{"compound": "bare Cu(111) versus methylated amorphous SiO2 (a model of SiOCH), with 2.8 Si-CH3 and 1.4 OH per nm²", "system": "initial uptake of tricarbonyl(2,3-dimethylbutadiene)ruthenium after the inhibitor 3-hexyne (100 Pa; a full layer wherever it stays), precursor partial pressure 10 Pa", "method": "transition-state theory on rev-vdW-DF2//r2SCAN+rVV10 (no better than guessing on published processes)", "remark": "this method missed its lab check on sticking probabilities; first steps on ideal surfaces, not a film's selectivity; one patch of a glass that a learned potential made; the limits are for a further step that takes 1 s or no time; the slab may have a lower form; this approach missed its lab check on selectivity; uptake on Cu(111) may be too low; uptake on SiOCH may be too low", "lower bound on the base-10 logarithm of the uptake rate on Cu(111) relative to SiOCH at 250 °C": -13.0, "orders of magnitude by which uptake on Cu(111) is faster than on SiOCH at 250 °C, upper limit": -6.9}
{"compound": "hydroxylated α-Al2O3(0001), with 15.3 bridging OH per nm²", "system": "Cl atom (in Cl2Hf; bonded to Hf; accepting an H bond from O) of the adsorbed product of the step O-H* + O-HfCl3* → (O)2HfCl2* + HCl (earlier: HfCl4 binds at O-H and loses Cl as HCl), coverage 0.73 per nm²", "method": "HSE06 ΔSCF on r2SCAN+rVV10 geometries", "remark": "its lab check passed, but had no case like this; the product may have lower forms", "Cl 2p3/2 core-level binding energy (CLBE, from the surface's pre-adsorption vacuum level, aligned to one measured peak) [eV]": 202.77}
{"compound": "a-In–Ga–Zn–O with cation ratio In:Ga:Zn = 3:1:1", "system": "O atom (neighbours In at 2.11 Å (which has 6 O), In at 2.13 Å (6 O), In at 2.19 Å (6 O), In at 2.37 Å (6 O)), sample 3, generated by quenching, no defect introduced, smeared by 1 eV, energy axis anchored to the peak position measured for ZnO", "method": "LAK with a full core hole on r2SCAN geometries", "remark": "such values missed their lab check; a learned potential made the glass", "E_onset (O K-edge, σ = 0.25 Mb) [eV]": 531.59, "center of gravity of the O K-edge absorption from 528 to 548 eV [eV]": 538.47, "position of the 1st of 4 absorption peaks at the O K edge [eV]": 533.4, "absorption peak position E_peak at the O K edge (peak 2 of 4) [eV]": 537.5, "energy of the 3rd of 4 peaks in the O K-edge XAS spectrum [eV]": 541.3, "O K-edge XAS peak position (4th of 4 peaks) [eV]": 545.5}
{"compound": "SiH3N(C(CH3)(NCH3))(CH3) on the NiSi(111) surface terminated by both Ni and Si", "method": "r2SCAN+rVV10//rev-vdW-DF2", "remark": "the same calculation in rev-vdW-DF2 missed its lab check; some starts fell apart, so it may be short-lived", "adsorption energy ΔE_ads (exothermic negative) [eV]": -2.73, "formation energy with CH4(g), NH3(g), SiH4(g) and H2(g) as reference species [eV]": 2.14}
{"compound": "amorphous InGaZnO4 (cooled at 3 K/ps)", "system": "O atom (bonded to 2 In, 1 Ga and 1 Zn; 2.70 Å from the defect) at an O vacancy holding two H (charge 0; as two H on metals; the missing O was bonded to 1 In, 1 Ga and 1 Zn; nearest metals Zn at 2.1 Å, In at 2.1 Å, Zn at 2.7 Å, Ga at 3.0 Å and Ga at 3.1 Å)", "method": "DFT-r2SCAN", "remark": "such values missed their lab check; a learned potential made the glass", "nuclear quadrupole coupling constant C_Q of ¹⁷O [MHz]": 4.63, "EFG asymmetry parameter η": 0.48}
{"compound": "substrate-free HfO2 film with a thickness of 6 cation layers, cut parallel to the (010) plane of the polar Pca21 crystal", "system": "bulk P along [001], HF surface density of 2 per 26 Å² on each of the two faces", "method": "r2SCAN+rVV10", "remark": "not checked against measurements", "cation interlayer distance d_1,2, counted from the surface and averaged over the two sides of the slab [Å]": 2.321, "cation interlayer distance d_2,3, counted from the surface and averaged over the two sides of the slab [Å]": 2.688, "cation interlayer distance d_3,4, counted from the surface and averaged over the two sides of the slab [Å]": 2.329}
{"compound": "O vacancy in a stack of amorphous ZrO2 sandwiched between TiN(001) electrodes", "system": "6.0 angstrom from the electrode's outer atomic plane at interface no. 1, inside non-crystalline ZrO2, bonding partners 3 Zr, 8.6×10¹³ per square centimetre", "method": "DFT-HSE06", "remark": "one site in one model; only metastable here", "charge state q(EF = EF,electrode) [e]": 2, "Bader electrons gained by the electrode from the defect": 0.82, "minimum Zr-Zr distance across the vacant site [Å]": 3.72}
{"compound": "gas-phase dissociative ionization e⁻ + SMe → H2CS + H⁺ + 2 e⁻", "system": "parent molecule: methanethiyl radical", "method": "PBE0-D3(BJ)//ωB97X-D3(BJ)", "remark": "not checked against measurements", "Eth (thermochemical, 0 K) [eV]": 15.96}
{"compound": "SiI4 on clean CoSi2(111) with a Si-Co-Si trilayer termination", "system": "molecular adsorption, coverage 0.91 nm⁻²", "method": "r2SCAN+rVV10", "remark": "at best metastable, as a reacted form is lower in r2SCAN+rVV10", "min. d(I–Co), adsorbate I to surface Co [Å]": 2.71, "min. d(I–Si), adsorbate I to surface Si [Å]": 2.71, "shortest bond from adsorbate Si to surface Si [Å]": 2.43, "maximum adsorption-induced I–Si bond length change [Å]": 0.372}
{"compound": "gaseous VO2Cl", "system": "name: chlorodioxovanadium", "method": "CCSD(T)//ωB97X-D3(BJ)", "remark": "not checked against measurements; spin-contaminated", "vertical ionisation energy (VIE) [eV]": 11.86, "adiabatic IP [eV]": 11.31}
{"compound": "Ru (0001), bare", "system": "reaction [C4H7O2]* + Ru(EtCp)2 → EtCp* + [C4H7O2]Ru(EtCp)* (Ru(EtCp)2 = bis(ethylcyclopentadienyl)ruthenium) at a full inhibitor layer of butanoic acid (bound by nPrCOOH → C4H7O2* + ½ H2; 6.3 per nm²), supercell area 1.57 nm², p_gas = 10 Pa", "method": "transition-state theory on rev-vdW-DF2//r2SCAN+rVV10", "remark": "not checked against measurements; a structure isn't fully relaxed; a surface atom is drawn up, over an unknown barrier; from a constrained structure, not a true saddle; its electronic state is in doubt; with estimated vibrations", "log10 k_fwd (k_fwd in s⁻¹, adsorbed reactant) at 250 °C": -95.9}
{"compound": "gas-phase reaction TiCl3(OtBu) → TiCl3(OH) + Me2C=CH2", "method": "PBE0-D3(BJ)", "remark": "not checked against measurements", "ΔH_298K for the reaction [kJ mol⁻¹]": 99.8, "entropy change of the reaction at 298 K and 1 bar [J/(mol K)]": 185}